Computed values

Task: estimate the r²SCAN result for Rb2TcF6 (P-3m1).
Answer: electron effective mass m* 44.00 m_0

Task: estimate the r2SCAN+rVV10 result for C₆H₈N₂OS (P2₁/c).
Answer: electron effective mass m* 4.50 m_0

Task: estimate the r2SCAN+rVV10 result for rubidium scandium selenide (RbSc₅Se₈) (C2/m).
Answer: electron effective mass m* 1.10 m_0

Task: estimate the r²SCAN result for Hf₂ON₂ (P2/c).
Answer: electron effective mass m* 1.30 m_0

Q: What does r²SCAN give for WO₃ (tungsten trioxide) (Pm)?
A: The electron effective mass m* is 4.60 m_0.
As measured, WO3 (P21/c) has an electron mass of 0.9 m_e (298 K, approximate value).

Q: What does r²SCAN give for Li₂TeS₃ (P2₁/c)?
A: The electron effective mass m* is 0.29 m_0.

Task: estimate the r2SCAN+U result for La2MgFeO6 (C2/m).
Answer: electron effective mass m* 33.00 m_0

Q: What does r2SCAN+rVV10 give for MnBiSe₂I (C2/m)?
A: The electron effective mass m* is 0.41 m_0.

Q: What does r²SCAN give for CaBiIn2O6 (R3)?
A: The electron effective mass m* is 0.68 m_0.

Q: What does r2SCAN+rVV10 give for potassium strontium niobium phosphide (K₅SrNbP₄) (Cc)?
A: The electron effective mass m* is 3.10 m_0.

Task: estimate the r²SCAN result for K₂PtC₄N₄I₂ (P2₁/c).
Answer: electron effective mass m* 1.10 m_0

Task: estimate the r2SCAN+rVV10 result for Cs2GeBr2Cl4 (I4/mmm).
Answer: electron effective mass m* 0.54 m_0

Task: estimate the r²SCAN result for NaSbCl₂F₄ (P4₂/m).
Answer: electron effective mass m* 0.95 m_0

Q: What does r²SCAN give for Na₂Zn₃Se₄O₁₂ (C2/c)?
A: The electron effective mass m* is 2.90 m_0.

Task: estimate the r²SCAN result for alpha-Na₃Sc₂P₃O₁₂.
Answer: electron effective mass m* 9.60 m_0

Q: What does r2SCAN+U+rVV10 give for Na2CrSnBr6 (P1)?
A: The electron effective mass m* is 4.80 m_0.

Task: estimate the r²SCAN result for intermetallic CsK₃Mg₂Sn₂ (Pm).
Answer: electron effective mass m* 0.37 m_0

Task: estimate the r²SCAN result for AgMg2InS4 (Cm).
Answer: electron effective mass m* 0.25 m_0

Task: estimate the r2SCAN+rVV10 result for lithium actinium plutonium selenide (Li₂AcPuSe₄) (P2/m).
Answer: electron effective mass m* 10.00 m_0

Task: estimate the r2SCAN+U+rVV10 result for FeGe₂F₆ (C2/c).
Answer: electron effective mass m* 0.41 m_0

Task: estimate the r²SCAN result for CdKP₃O₉ (P-6c2).
Answer: electron effective mass m* 0.54 m_0

Task: estimate the r2SCAN+rVV10 result for OsRb₂BrCl₆ (P-1).
Answer: electron effective mass m* 16.00 m_0

Q: What does r2SCAN+rVV10 give for sodium silver cadmium chloride (NaAgCdCl₄) (Imma)?
A: The electron effective mass m* is 0.36 m_0.

Q: What does r²SCAN give for MgCo₂S₄ (magnesium cobalt sulfide) (Fd-3m)?
A: The electron effective mass m* is 0.80 m_0.